First-principles data

Bi2GeO4F2 [I4/mmm] by DFT-PBE -> crystal density 8.02 g/cm3, E_coh per atom 4.20 eV atom⁻¹
LiOH·H2O [Ama2] by r²SCAN+rVV10 -> crystal density 1.57 g/cm3, E_coh per atom 3.76 eV atom⁻¹; vs experiment: LiOH(H2O) (C2/m): density 1.51 g/cm³ (293 K)
KBF2(OH)2 [Fdd2] by r²SCAN+rVV10 -> crystal density 2.29 g/cm3, signed distance to the hull of all other phases (positive above) 29 meV atom⁻¹, E_coh per atom 4.68 eV atom⁻¹
LiTaIrIn [F-43m] by DFT-r2SCAN -> crystal density 13.04 g/cm3, signed distance to the hull of all other phases (positive above) 18 meV atom⁻¹, E_coh per atom 5.26 eV atom⁻¹
Ti4FeSiSb2 [I4/mcm] by DFT-PBE -> crystal density 6.42 g/cm3, signed distance to the hull of all other phases (positive above) 63 meV atom⁻¹, E_coh per atom 5.05 eV atom⁻¹, density of states at the Fermi energy 0.73 per eV per atom
Ti2TaWC4 [P63/mmc] by DFT-r2SCAN -> crystal density 10.18 g/cm3, E_coh per atom 7.70 eV atom⁻¹, density of states at the Fermi energy 0.25 per eV per atom
AgPN2 [I-42d] by DFT-r2SCAN -> crystal density 6.28 g/cm3, signed distance to the hull of all other phases (positive above) 130 meV atom⁻¹
LiNbF6 [C222_1] by DFT-r2SCAN -> crystal density 2.80 g/cm3, E_coh per atom 5.01 eV atom⁻¹